At the r2SCAN+D3(BJ) level, alpha-lithium aluminate (R3̄m) (+1% uniaxial strain along [0001]) (remark: doubtful; without LO-TO splitting) shows a top optical phonon of 753 cm-1.

According to PBE, MnSn₃Te₄ (Pm3̄m) has a largest spin moment on one atom of 4.435 μB.

At the PBE level, white tin (tin) (at 3 GPa) shows a density of states within about 0.2 eV of the Fermi level of 0.438 states/eV per atom, a mean Fermi velocity of 13.38 10⁵ m/s, a Drude plasma energy (mean over directions) of 9.537 eV, a Drude plasma energy (in the basal plane) of 9.775 eV, a Drude plasma energy (along c) of 9.043 eV and a resistivity times mean free path, ρλ (mean over directions) of 8.028 10⁻¹⁶ Ω m².

At the rSCAN level, Sr₂MgWO₆ (strontium magnesium tungstate) (P4/mbm) shows a calculated band gap of 0.00 eV. When Sr2MgWO6 (phase not stated) is measured, the optical gap is 3.6 eV (absorption onset, approximate).

At the vdW-DF-C09 level, FeO₃Ru (R3m) (remark: doubtful: it includes the strain energy of another functional's geometry) shows an energy of formation of -0.64 eV/atom.

At the PBEsol level, CuHI₂V (P2/m) shows a net moment of 0.00 μB/atom.

At the PBEsol level, ordered Ga₀.₇₅In₀.₂₅Sb (P3m1) shows an energy of formation of -0.08 eV/atom.

According to HSE06@PBE, InKS₂ (R3̄m) has a calculated smallest direct gap of 3.126 eV.

According to HSE06, a free-standing 2D crystal of BiSbSe₃ (+2% biaxial strain in its plane) (remark: doubtful) has an electron affinity of 5.09 eV.

At the PW91 level, Fe5Co3Ni2 (Cmmm) (+2% biaxial strain in the (001) plane) shows a net moment of 1.87 μB/atom.

At the HSEsol level, cubic perovskite BaRuO3 (Pm-3m) shows a largest spin moment on one atom of 1.102 μB.

At the PBE level, Ge₂Sc₂Se₅ (P3̄m1) shows a mean electron mass of 0.24 m_e.

According to PBEsol, Cu₃LaS₃ (R3̄) has a density of 5.574 g/cm³, a mean distance to the nearest neighbour of 2.389 Å, a lattice constant a of 6.672 Å, a lattice constant c of 19.74 Å and a mean distance from the La site to its 6 nearest neighbours of 2.849 Å.

At the GFN1-xTB (tight binding) level, AsB₆N₅ (Cm) (at 8 GPa) shows a volume of 7.0 Å³/atom.

According to PBE, ordered Si₀.₅Sn₀.₅ (P3m1) (-1.5% biaxial strain in the (0001) plane, other dimensions held) (remark: doubtful: the gap is so narrow that the bands may be inverted) has a mean electron mass of 0.16 m_e.

According to PBEsol, Ta2Al3C4 (P63/mmc) (+2% biaxial strain in the (11-20) plane, other dimensions held) has a density of states within about 0.4 eV of the Fermi level of 0.147 states/eV per atom, an energy relative to the unstrained cell of 13.28 meV/atom and a mean in-plane stress, positive in tension of 9.381 GPa.

According to PBE, Nb₃Sn (niobium-tin) (Pm3̄m) (remark: doubtful: the cell is unstable against strain in DFT) has an elastic constant C11 of 121.9 GPa, an elastic constant C12 of 180.6 GPa and an elastic constant C44 of 83.46 GPa.

At the PBEsol level, Co₄TaV (F4̄3m) (-2.4% uniaxial strain along [001]) shows a density of states within about 0.2 eV of the Fermi level of 1.740 states/eV per atom, a spin polarisation near the Fermi level of -1.97 %, a largest spin moment on one atom of 0.104 μB, an energy relative to the unstrained cell of 6.024 meV/atom and a uniaxial stress, positive in tension of -7.034 GPa.

At the PBEsol level, Mg2Cu2SiGeO8 (Imm2) (+1.2% biaxial strain in the (100) plane) shows a net moment of 0.14 μB/atom.

At the PBE level, VNbN2 (P-6m2) (+2% biaxial strain in the (11-20) plane) shows a strain normal to the (11-20) plane of -1.167 %.

At the PBEsol level, CTi3O8 (R3m) shows a volume of 19.7 Å³/atom.

At the RPBE+D3 level, defect chalcopyrite Al₂CdTe₄ (+3% biaxial strain in the (001) plane) shows a calculated smallest direct gap of 1.816 eV.

According to LDA, Sr2TiMnO6 (P4/mmm) (remark: not the ground state) has a lattice constant a of 3.815 Å, a lattice constant c of 7.567 Å, a density of 5.639 g/cm³, a mean distance to the nearest neighbour of 2.038 Å, a shortest distance from O to its first shell of neighbours of 1.844 Å and a longest distance from O to its first shell of neighbours of 1.939 Å.

At the GFN1-xTB (tight binding) level, MoNb₃S₂Se₆ (P3m1) (remark: doubtful: it relaxed to a cell whose proportions differ from the given one's by over 8%) shows a density of states within about 0.4 eV of the Fermi level of 0.791 states/eV per atom.